First-principles data

According to HSE06, an isolated sheet of ordered W0.5Mo0.5S1.5Se0.5 (in-plane uniaxial ε = +2%, ⊥ shortest lattice translation) (remark: doubtful) has an electron affinity of 4.3 eV.